Q: What does r2SCAN+D3(BJ)-ATM+SOC give for Hf substituting for Zr (15-fold site) in Zr5Ge3 in P63/mcm (1 in 20)?
A: The density of states within about 0.4 eV of the Fermi energy is 0.495 states/eV per atom.

Task: estimate the HSE06 hybrid DFT result for VTaGe in Pnma, #62.
Answer: density of states within about 0.4 eV of the Fermi energy 0.303 states/eV per atom

Q: What does r2SCAN meta-GGA give for a neutral Mg-on-Al antisite (site 1 of 3) in Mg5Al9 in R-3m (56-atom cell)?
A: The density of states within about 0.4 eV of the Fermi energy is 0.390 states/eV per atom.

Q: What does MS-PBEl give for V₃TaTi₄C₄ in R3m, #160?
A: The density of states within about 0.4 eV of the Fermi energy is 0.756 states/eV per atom.

Task: estimate the r2SCAN meta-GGA result for La3InGe in Fmmm.
Answer: density of states within about 0.4 eV of the Fermi energy 0.787 states/eV per atom

Task: estimate the GGA-PBEsol result for the Ni_Pd defect in Au₅Pd₂Mg in Pbam, #55 (substitution level 1/8).
Answer: density of states within about 0.4 eV of the Fermi energy 0.331 states/eV per atom

Q: What does SOGGA11 give for the Co_Cu defect in Al₇Cu in P4/mmm, #123 (substitution level 1/4)?
A: The density of states within about 0.4 eV of the Fermi energy is 0.376 states/eV per atom.

Q: What does MS-B86bl give for rock-salt TaC?
A: The density of states within about 0.4 eV of the Fermi energy is 0.306 states/eV per atom.

Q: What does GGA-PBEsol give for a neutral H interstitial in Zr3ZnIn2 in P4/mmm (24-atom cell)?
A: The density of states within about 0.4 eV of the Fermi energy is 0.675 states/eV per atom.

Q: What does DFT-LDA give for WPt3 in Pmmn?
A: The density of states within about 0.4 eV of the Fermi energy is 0.597 states/eV per atom.

Q: What does GAM give for HfCu4Zn in F-43m?
A: The density of states within about 0.4 eV of the Fermi energy is 0.298 states/eV per atom.

Q: What does r2SCAN+SOC give for the Au_Zn defect in Sn₃ZnZr₅ in P6₃/mcm, #193 (substitution level 1/4)?
A: The density of states within about 0.4 eV of the Fermi energy is 0.692 states/eV per atom.

Task: estimate the r2SCAN meta-GGA result for a neutral Ba vacancy (next to 3 N) in Ba6PN2 in P-1 (36-atom cell).
Answer: density of states within about 0.4 eV of the Fermi energy 0.409 states/eV per atom

Q: What does r2SCAN meta-GGA give for AuCu2Zn in P4/mmm?
A: The density of states within about 0.4 eV of the Fermi energy is 0.293 states/eV per atom.

Task: estimate the r2SCAN+rVV10 result for the Li_Sc defect in Heusler GaNi₂Sc (substitution level 1/8).
Answer: density of states within about 0.4 eV of the Fermi energy 0.640 states/eV per atom

Q: What does GGA-PBEsol give for C substituting for O in Sc5O2 in C2/c (25% C)?
A: The density of states within about 0.4 eV of the Fermi energy is 1.091 states/eV per atom.